Simulation summary

Experiment gives unstrained SiC (phase not stated) an electron mass of 0.6 m_e (mean value). At the DFT (LDA) level, 21R-SiC in R3m (+1.5% equibiaxial strain in (11-20)) shows an effective mass of electrons of 0.51 mₑ.
According to PBE0@PBE, GaAl2P3 in Imm2 (with the lattice vectors of GaAl2As3) has a calculated energy gap of 3.08 eV.
At the DFT-r2SCAN level, LiOsCa2O6 in Fm-3m shows a formation energy per atom of -2.14 eV per atom.
At the SevenNet-l3i5+D3(BJ) (machine-learned potential) level, a sheet of ordered Ge0.5Sn0.5Se2 (under an in-plane biaxial strain of +0.8%) shows a strain-induced change in total energy of 1.213 meV atom⁻¹ and an average in-plane stress (tensile positive) of 0.590 N/m.
At the DFT-PBEsol level, NaNbF3 in Pm-3m (under 12 GPa) shows a N(E) within ~0.2 eV of E_F of 0.955 states/eV per atom.
According to DFT-PBEsol, In2SbBi in P21/m (+1.6% equibiaxial strain in (001)) has a calculated energy gap of 0.00 eV.
At the DFT-HSE06 level, YAlN2 in R-3m shows a calculated energy gap of 1.74 eV.
According to DFT-HSE06, a sheet of FeBr2 (under an in-plane biaxial strain of +1%) has a total magnetic moment per atom of 1.33 μB/atom.
According to DFT-PBEsol, scheelite HfGeO4 (+3% equibiaxial strain in (001)) (remark: doubtful) has an orientationally averaged effective hole mass (harmonic average) of 0.879 mₑ and a strain-induced change in total energy of 26.16 meV atom⁻¹.
In the lab, unstrained BN (h-BN, P63/mmc) shows a band gap of 6.1 eV. At the GW (G₀W₀@PBE) level, h-BN in P63/mmc (+2.4% uniaxial strain along [1-100]) shows a calculated energy gap of 4.95 eV.
At the DFT-PBEsol level, Mg2LaNi9 in R-3m (+1% equibiaxial strain in (0001)) shows a total magnetic moment per atom of 0.18 μB/atom.
At the DFT-PBEsol level, MnFePtCo in Pmmm (+1% equibiaxial strain in (100)) shows a N(E) within ~0.4 eV of E_F of 1.141 states/eV per atom and a maximum site-projected spin moment of 2.773 Bohr magnetons.
According to DFT-PBEsol, ReIrCu2N6 in R-3 (at 12 GPa) has a N(E) within ~0.2 eV of E_F of 0.560 states/eV per atom.
According to PET-OMat-S (machine-learned potential), Nb3MoCN3 in Pmm2 has a cell volume per atom of 10.9 Å3/atom.
At the DFT-PBEsol level, PdCuP in P-62m shows a cell volume per atom of 13.2 Å3/atom.
According to HSE06@PBE, ordered Mg0.5Zn0.5S0.25Te0.75 in Pm (+0.8% equibiaxial strain in (001)) has a calculated minimum direct band gap of 1.375 eV.